At the transition-state theory on optB88-vdW//r2SCAN+rVV10 level, the reaction Hf(NEtMe)4 → HfC12H32N4(H)* (in which the surface's O-H bond parts, with what it took from the surface in brackets; Hf(NEtMe)4 = tetrakis(ethylmethylamido)hafnium) at a full inhibitor layer of bis(dimethylamino)dimethylsilane (bound by SiMe2(NMe2)2 + H* → SiC4H12N* + C2H7N; 1.7 per nm²) on amorphous HfO2 with 6.7 OH per nm² (1.19 nm² cell, gas at 10 Pa) (remark: not checked against measurements; a product has no bond to the surface, and might desorb; one patch of a glass that a learned potential made; with estimated vibrations) shows a common logarithm of the rate coefficient for the reverse process (per second) at 250 °C of 11.0.
At the transition-state theory on optB88-vdW//r2SCAN+rVV10 level, the reaction Si2Cl6 → Si(SiCl3)Cl2* + Cl* at a full inhibitor layer of butanethiol (bound by BuSH → C4H9S* + ½ H2; 6.1 per nm²), less one molecule per cell, on clean (110) surface of tungsten (in-plane cell area 1.48 nm², pressure of the gas 10 Pa) (remark: not checked against measurements; from a constrained structure, not a true saddle; other bonds change too; the reference layer relaxed to a lower form; the top may be a constrained point on the way into the layer; with estimated vibrations) shows a common logarithm of the rate coefficient for the reverse process (per second) at 400 °C of 8.0.
According to transition-state theory on r2SCAN+rVV10, the reaction Hf(NMe2)4 → C8H23HfN4* + H* (by C-H scission; Hf(NMe2)4 = tetrakis(dimethylamido)hafnium) at a full inhibitor layer of (dimethylamino)trimethylsilane (bound by SiMe3(NMe2) → SiC5H14N* + ½ H2; 2.2 per nm²), less one molecule per cell, on clean (10-10) surface of ruthenium (in-plane cell area 0.92 nm², pressure of the gas 10 Pa) (remark: not checked against measurements; r2SCAN+rVV10's magnetism here may be an artefact; with estimated vibrations) has a common logarithm of the rate coefficient for the reverse process (per second) at 250 °C of 4.0 and a log10 of the reaction probability at 250 °C of -1.7.
According to transition-state theory on optB88-vdW//r2SCAN+rVV10, the reaction Mo(CO)6 → Mo(CO)5* + CO* at a full inhibitor layer of benzotriazole (bound by benzotriazole → C6H4N3* + ½ H2; 5.0 per nm²), less one molecule per cell, on clean (100)-oriented TiN surface (in-plane cell area 1.78 nm², pressure of the gas 10 Pa) (remark: not checked against measurements; a higher saddle may lie on the way; a structure isn't fully relaxed; with estimated vibrations) has a common logarithm of the rate coefficient for the reverse process (per second) at 250 °C of -1.9.
At the transition-state theory on rev-vdW-DF2//r2SCAN+rVV10 level, the reaction C3H9Si* → CH3* + C2H6Si* at a full inhibitor layer of chlorotrimethylsilane (bound by SiMe3Cl → SiC3H9* + Cl*; 2.0 per nm²) on clean (110) surface of molybdenum (simulation cell cross-section 1.54 nm²) (remark: r2SCAN+rVV10 missed its lab check on layers' densities and losses; the products may lie far above their lowest places; with estimated vibrations) shows a common logarithm of the rate coefficient for the reverse process (per second) at 250 °C of 9.7.